Simulation summary

Formula  Space group  System  Theory  Remark  Substitution energy [eV]
orthorhombic Ca2RhPt3Si4  No. 21  Sr at the Ca position, 1 in 6  r²SCAN  -  0.3
monoclinic BaSr2CaSe4  No. 10  Sb at the Se position (next to 2 Ba, 1 Ca and 3 Sr), 1 in 16  r2SCAN+D3(BJ)-ATM  -  3.7
delta-Al3Ni2  P-3m1  Co substituting for Ni, 1 in 18  PET-OMat-S (machine-learned potential)  -  0.4
rhombohedral SnSb2Te4  No. 166  I at the Te position (3-fold site), 1 in 16  r2SCAN+rVV10  -  0.2
tetragonal Hg2GeSiAs4  No. 82  Au at the Hg position (site 1 of 2), 1 in 8  r²SCAN  -  0.4
rhombohedral KAgF6  No. 166  Cd at the Ag position, 1 in 4  HSE06  doubtful: it includes the strain energy of another functional's geometry  0.7
orthorhombic MgY2Rh4P3  No. 21  Zr at the Y position, 1 in 6  GGA-PBEsol  doubtful: it relaxed to a cell whose proportions differ from the given one's by over 8%  0.7
Th2S3-type Ti2O3  No. 62  Pb at the Ti position (site 2 of 2), 1 in 16  HSE06  doubtful: it includes the strain energy of another functional's geometry  8.2